[RPBE//rev-vdW-DF2] reaction RuCp2* + O* → Ru(cyclo[CCHCHCHCH])(Cp)* + OH* on Ru(10-11): activation barrier from reactants adsorbed at infinite separation = 1.25 eV
[r2SCAN+rVV10//rev-vdW-DF2] Mo(CO)₆* + O* → Mo(CO)₅* + CO₂* over Mo(110) at an O precoverage of 9.1 per nm², slab area 1.75 × 10⁻¹⁴ cm² per cell (remark: the same calculation in rev-vdW-DF2 missed its lab check on clean surfaces' barriers; the barrier may be too high, as the path starts above the reactants' lowest state; the saddle has no imaginary mode on a rigid slab): activation barrier from reactants adsorbed at infinite separation = 2.58 eV
[r2SCAN+rVV10//rev-vdW-DF2] CH₃NC(CH₃)O* + O* → CH₃C(O)NCH₂* + OH* step on the (111) surface of Ir (remark: the same calculation in rev-vdW-DF2 missed its lab check): activation barrier from reactants adsorbed at infinite separation = 1.58 eV
[RPBE//rev-vdW-DF2] H-transfer step N₂H₄(ad) + hfac(ad) → NH₂NH(ad) + hfacH(ad) on the (111) facet of Rh, Hhfac: hexafluoroacetylacetone (enol), hfac: hexafluoroacetylacetonate (remark: the saddle has no imaginary mode on a rigid slab; a lower minimum lies just before the saddle; the top lies below the separated reactants or products): activation barrier from reactants adsorbed at infinite separation = -0.01 eV